{"compound": "amorphous gallium-zinc oxide (1:2 Ga:Zn)", "system": "O atom (bonded to 1 Ga and 3 Zn; 2.82 Å from the defect) (the higher in shift of 2 such) at an O vacancy (charge 0; the missing O was bonded to 4 Zn; nearest metals Zn at 1.5 Å, Zn at 1.6 Å, Zn at 1.9 Å, Zn at 2.2 Å and Zn at 3.1 Å)", "method": "r²SCAN", "remark": "not checked against measurements; a learned potential made the glass; with the core hole its sign may differ", "initial-state contribution to the O 1s binding energy shift from the average over O atoms in the defect-free film [eV]": 0.55, "initial-state O 1s core-level shift (CLS) from the same atom's binding energy in the pristine structure [eV]": 0.11}
{"compound": "amorphous InGaZnO4 of low density (5.53 g/cm³)", "system": "O atom (bonded to 1 In, 1 Ga and 2 Zn; 2.84 Å from the defect) at an O vacancy with one H 2.6 Å away (charge -1; as H on metal; the missing O was bonded to 2 In and 1 Zn; the metals nearest to the vacant site are In at 1.5 Å, In at 1.9 Å, Zn at 3.3 Å, Zn at 3.4 Å and Zn at 3.5 Å)", "method": "r²SCAN", "remark": "not checked against measurements; a learned potential made the glass; the structure isn't a minimum in HSE06; metals trap two of the electrons, and in HSE06 such forms are almost never as stable as charge +1; without the cell's charged background, about 0.2 eV higher per unit of positive charge; with the core hole its sign may differ", "initial-state contribution to the O 1s binding energy shift from the average over O atoms in the defect-free film [eV]": 0.48, "initial-state O 1s core-level shift (CLS) from the same atom's binding energy in the pristine structure [eV]": 0.40}
{"compound": "amorphous Ga-Zn oxide (Ga:Zn = 1:1)", "system": "O atom (bonded to 2 Ga and 1 Zn; 3.70 Å from the defect) at an O vacancy holding two H (charge 0; as two H on metals; the missing O was bonded to 2 Ga and 1 Zn; nearest metals Ga at 1.7 Å, Ga at 2.0 Å, Zn at 2.4 Å, Zn at 3.0 Å and Zn at 3.3 Å)", "method": "r²SCAN", "remark": "not checked against measurements; a learned potential made the glass; with the core hole its sign may differ", "initial-state contribution to the O 1s binding energy shift from the average over O atoms in the defect-free film [eV]": 0.13, "initial-state O 1s core-level shift (CLS) from the same atom's binding energy in the pristine structure [eV]": -0.16}